Computed values

crystal  method  remark  result
tetragonal AuBr(001)/cubic Si(110) junction, fit 2  r²SCAN+rVV10 with HSE06 band edges  -  VBM of the film relative to the substrate 0.0846 eV; CBM of the film relative to the substrate 1.47 eV
film of tetragonal Ta2B(001) on tetragonal LaCuOS(001)  r²SCAN+rVV10  this method failed a lab check: work of separation  work of interfacial separation 2.67 J/m^2
Pm-3n Nb3Ge(100) on P63mc BeO(10-10)  r²SCAN+rVV10  this method failed a lab check: work of separation  work of interfacial separation 1.07 J/m^2
Im-3m Nb(110) on P42/m La2Pd2O5(100)  r²SCAN+rVV10  -  minimum interfacial distance 2.00 Å; interfacial dipole shift 1.37 eV
Hg0.5Zn0.5Se/CdS on InP(001)  HSE06 + SOC  -  CBM of the second layer relative to the first layer 0.439 eV; VBM of the first layer relative to the second layer 0.808 eV; calculated band gap of the first layer 0.845 eV; calculated band gap of the second layer 2.09 eV
film of tetragonal BaTiO3(110) on monoclinic Cu2SiSe3(010)  r²SCAN+rVV10  -  work of interfacial separation 1.41 J/m^2; minimum interfacial distance 1.65 Å; interfacial dipole shift -1.21 eV
film of orthorhombic NiGe(001) on cubic BeSe(100)  r²SCAN+rVV10  -  minimum interfacial distance 2.23 Å; interfacial dipole shift 0.182 eV
film of orthorhombic BiTi8O7(010) on hexagonal Si3N4(10-10)  r²SCAN+rVV10  this method failed a lab check: work of separation  work of interfacial separation 2.50 J/m^2
film of rhombohedral AgScO2(0001) on orthorhombic AlInN2(010) [wurtzite (10-10)]  r²SCAN+rVV10  -  work of interfacial separation 2.31 J/m^2; minimum interfacial distance 2.11 Å; interfacial dipole shift -1.01 eV
bilayer AgC2N2H2S2Cl  r²SCAN+rVV10  this method failed a lab check: normal stiffness  out-of-plane interlayer force constant per unit area 43.7 GPa/nm
TiO2(101) (anatase type)/CuZn(110) interface  r²SCAN+rVV10  this method failed a lab check: a work of adhesion's change between two substrates  work of separation (WoS) 0.760 J/m^2; Wad (capped at 2γ_metal) 0.757 J/m^2; contact angle 122 °
cubic Cu(100) on orthorhombic SrSi6N8(010)  r²SCAN+rVV10 with HSE06 band edges  this method failed a lab check: a barrier's change between two metals on one substrate  n-SBH 2.63 eV; p-SBH 1.81 eV